Within BEEF-vdW, ordered Zr0.75Ti0.25S0.5Se1.5 [C2/m] (remark: doubtful: it includes the strain energy of another functional's geometry) is found to have a formation enthalpy of -1.33 eV atom⁻¹.
Within RPA@r2SCAN, HfGeO4 [I-4m2] is found to have a formation enthalpy of -2.68 eV atom⁻¹.
Within DFT-r2SCAN, In3SiN [Cmcm] (remark: doubtful: it includes the strain energy of another functional's geometry) is found to have a formation enthalpy of 0.39 eV atom⁻¹.
Within DFT (LDA), Ag2PdAuSn2 [P4/nmm] (remark: doubtful: it includes the strain energy of another functional's geometry) is found to have a formation enthalpy of -0.18 eV atom⁻¹.
Ga2AlN2Sb [Imm2] was studied in rMS-RPBEl (remark: doubtful: it includes the strain energy of another functional's geometry), where its formation enthalpy equals -0.12 eV atom⁻¹.
Within DFT-r2SCAN, LaMn2In2B [P4/mmm] is found to have a formation enthalpy of -0.28 eV atom⁻¹.
Within DFT-PBEsol, Pb3MgSe4 [R-3m] is found to have a formation enthalpy of -0.69 eV atom⁻¹.
Within r2SCAN+SOC, Ag5Au2 [I4/mmm] is found to have a formation enthalpy of -0.02 eV atom⁻¹.
Within MS1, TiSnPtSe6 [P3m1] (remark: doubtful: it includes the strain energy of another functional's geometry) is found to have a formation enthalpy of -0.61 eV atom⁻¹.
Within GAM, Pd2NiSn [P4/mmm] is found to have a formation enthalpy of -0.49 eV atom⁻¹.
Within vdW-DF-cx, ZrMn6GaPb5 [P-6m2] (remark: not the ground state; doubtful: it includes the strain energy of another functional's geometry) is found to have a formation enthalpy of 0.22 eV atom⁻¹.
Hf2MnFeIr2Al2 [P-4m2] was studied in PET-OMat-S (machine-learned potential), where its formation enthalpy equals -0.68 eV atom⁻¹.